DFT results

AlN, defect pair of a vacancy on the Al sublattice and interstitial H, charge 0, spin 1, about Cs symmetry, nucleus: Al with 4 N at 1.83 to 1.92 Å, 3.15 Å from the atom with the most spin, mean of 2 alike by PBEsol on HSE06 geometries (remark: the isotropic part lacks core polarization) => isotropic ²⁷Al hyperfine coupling a -5.79 MHz, axial ²⁷Al hyperfine coupling b (A∥ = a + 2b) -0.34 MHz
alpha-Al2O3 [R-3c, no. 167], defect pair of a Cl-on-O substitution and a vacancy on the Al sublattice, charge -1, spin 1/2, about C1 symmetry, nucleus: Al with 6 O at 1.85 to 1.97 Å, 3.01 Å from the atom with the most spin by PBEsol on HSE06 geometries (remark: the isotropic part lacks core polarization) => isotropic ²⁷Al hyperfine coupling a -3.19 MHz, axial ²⁷Al hyperfine coupling b (A∥ = a + 2b) 0.48 MHz
alpha-quartz SiO2, defect pair of an Al-on-Si substitution and interstitial F, charge -1, spin 1/2, about C1 symmetry, nucleus: Al with 4 O at 1.70 to 1.83 Å, part of the defect, 1.83 Å from the atom with the most spin by r²SCAN on HSE06 geometries (remark: the isotropic part lacks core polarization) => isotropic ²⁷Al hyperfine coupling a -9.04 MHz, axial ²⁷Al hyperfine coupling b (A∥ = a + 2b) 1.68 MHz
Si, defect pair of a substitutional Al atom and a substitutional S atom, charge 0, spin 1/2, about Cs symmetry, nucleus: Al with 3 Si at 2.41 to 2.42 Å and 1 S at 2.43 Å, part of the defect, 4.07 Å from the atom with the most spin by HSE06 (remark: the isotropic part lacks core polarization) => isotropic ²⁷Al hyperfine coupling a 0.32 MHz, axial ²⁷Al hyperfine coupling b (A∥ = a + 2b) 1.02 MHz